{"compound": "gaseous MgHEt⁺", "system": "doublet, cation of: ethylhydridomagnesium", "method": "ωB97X-D3(BJ)", "ZPVE [eV]": 1.811}
{"compound": "methylated amorphous SiO2 (a model of SiOCH), with 2.8 Si-CH3 and 1.4 OH per nm²", "system": "reaction O-[C5H13O2Si]* + MoO2Cl2 → O-MoO2Cl* + [C5H13O2Si]Cl at a full inhibitor layer of trimethoxy(propyl)silane (bound by Si(nPr)(OMe)3 + H* → SiC5H13O2* + CH4O; 0.7 per nm²), 1.45 nm² cell", "method": "optB88-vdW//r2SCAN+rVV10", "remark": "not checked against measurements; one patch of a glass that a learned potential made; the slab may have a lower form", "transition-state energy relative to the separated reactants [eV]": 0.75, "activation energy E_a referenced to the adsorbed state [eV]": 1.31, "adsorbed-product state energy with respect to the isolated reactants [eV]": -0.18, "reaction energy from the separated reactants to the separated products [eV]": 0.77}